Simulation summary

Task: estimate the DFT (r2SCAN) result for CoPd2Se2 in No. 72.
Answer: G 45 GPa and E 119 GPa

Q: What does r2SCAN+rVV10 give for GeSb2Se7 in No. 14?
A: The calculated bandgap energy is 1.1 eV.

Task: estimate the hybrid DFT (HSE06) result for CsEu2F7 in Fd-3m.
Answer: calculated bandgap energy 5.2 eV

Q: What does r2SCAN+rVV10 give for Y2TaPdS6 in No. 14?
A: The volume per atom is 20 Å³ per atom.

Task: estimate the r2SCAN+U result for Ru2VO4F2 in No. 31.
Answer: formation energy -1.9 eV per atom

Task: estimate the r2SCAN+rVV10 result for TeS2 in No. 144 (non-spin-polarized).
Answer: ρ_calc 3.79 g/cc and crystal binding energy relative to isolated atoms 2.81 eV per atom

Q: What does DFT (r2SCAN) give for Mg2Ti3 in No. 164?
A: The formation energy is 0.0 eV per atom.

Q: What does r2SCAN+rVV10 give for HfInBiSe in Cmm2?
A: The formation energy is -0.7 eV per atom.

Task: estimate the DFT (r2SCAN) result for Si2O3Se in Ima2.
Answer: volume per atom 19 Å³ per atom

Task: estimate the DFT (r2SCAN) result for Cu2RuO5 in P2/m.
Answer: volume per atom 10 Å³ per atom

Task: estimate the DFT (r2SCAN) result for Sr4ON2 in No. 91.
Answer: formation energy -1.3 eV per atom

Q: What does DFT (r2SCAN) give for Na2TcPb in No. 160?
A: The formation energy is -0.1 eV per atom.